{"compound": "gaseous Ni(SiH3)(dmap)", "system": "dmap: 1-dimethylamino-2-propoxide", "method": "ωB97M-V//ωB97X-D3(BJ)", "GS spin multiplicity": 3}
{"compound": "gaseous RhCl5", "method": "ωB97M-V//ωB97X-D3(BJ)", "GS spin multiplicity": 3}
{"compound": "gaseous MoCl(NCMe)2⁺", "system": "rearranged, cation of: bis(acetonitrile)chloromolybdenum", "method": "ωB97M-V//ωB97X-D3(BJ)", "GS spin multiplicity": 5}
{"compound": "gaseous RuO(CH3N(CH3)NH)F3", "method": "ωB97M-V//ωB97X-D3(BJ)", "remark": "spin-contaminated", "GS spin multiplicity": 1}
{"compound": "gaseous Cu(OH)(iPr-amd)⁺", "system": "cation of: (N,N'-diisopropylacetamidinato)(hydroxo)copper", "method": "ωB97M-V//ωB97X-D3(BJ)", "GS spin multiplicity": 3}
{"compound": "gaseous CoH(iPr-amd)", "system": "name: (N,N'-diisopropylacetamidinato)hydridocobalt", "method": "ωB97M-V//ωB97X-D3(BJ)", "GS spin multiplicity": 4}
{"compound": "gaseous Cr(CO)5(NH3)⁺", "system": "cation of: amminepentacarbonylchromium", "method": "ωB97M-V//ωB97X-D3(BJ)", "GS spin multiplicity": 2}
{"compound": "gaseous Ru(acac)2(cod)⁻", "system": "anion of: bis(acetylacetonato)(1,5-cyclooctadiene)ruthenium", "method": "ωB97M-V//ωB97X-D3(BJ)", "GS spin multiplicity": 2}